DFT results

* solution-phase reaction [WO3(OH)]⁻ + C2H6O2 ⇌ [WO2(C2H4O2)(OH)(H2O)]⁻ in water, ligand, in any protonation state: ethylene glycol: ωB97M-V/C-PCM//B3LYP-D4 with no outer waters (remark: not checked against measurements, and ωB97M-V/SMD's mean absolute error on binding constants is 9.3 log units) log K at 25 °C 1.4
* bare Si(100), with buckled dimers (p(2×2)), O atom (in O4Ru; bonded to Ru, and to Si of the surface; O-Ru 2.01 Å, O-surface Si 1.63 Å; one of 2 alike) of reacted RuO4 (inserted into a surface Si-Si bond), coverage 0.85 per nm²: r²SCAN ΔSCF on r²SCAN+rVV10 geometries (remark: its lab check passed, but had no case like this; other products may be lower) O 1s BE (vs. E_vac of the adsorbate-free surface, one-point calibration to experiment) 534.41 eV